DFT results

formula & case & method & remark & trap energy above the o-Hf$_{0.5}$Zr$_{0.5}$O$_{2}$ valence band maximum, 0/-1 transition [eV] \\
\hline
interstitial H near the interface of orthorhombic Hf0.5Zr0.5O2(100) on amorphous SiO2 & 4.1 Å into the orthorhombic Hf0.5Zr0.5O2 from interface 2, bonded to 1 O at charge +1, bonded to 1 Hf + 2 Zr at charge -1 & TASK & one site in one model; a metastable level in HSE06; the H stays a proton, with its electrons on the stack's own atoms; the same calculation in HSE06 missed its lab check & 1.83 \\